r2SCAN gives an excess carbon atom in a-WN (single cell, lowest-energy configuration, local environment W (2.04, 2.11, 2.17, 2.23, 2.25, 2.31 Å)) (remark: a most stable site has a host atom moved to another place, and a lower one may have been missed; a learned potential made the glass) a C vibrational frequency (frozen host, lowest of three modes) of 426 1/cm, a frozen-host C vibrational frequency ν_2 (second of three in ascending order) of 573 1/cm and a highest of the three local vibrational mode (LVM) frequencies of C in the frozen host of 769 1/cm.